First-principles data

TaSiC2 (R3m), -1.6% uniaxial strain along [1-100] by r²SCAN → density of states within about 0.2 eV of the Fermi level 0.369 states/eV per atom, mean Fermi velocity 3.709 10⁵ m/s, energy relative to the unstrained cell 3.652 meV/atom, uniaxial stress, positive in tension -5.831 GPa
Re2AuGa (P4/mmm) by r²SCAN → density of states within about 0.2 eV of the Fermi level 0.745 states/eV per atom, mean Fermi velocity 4.765 10⁵ m/s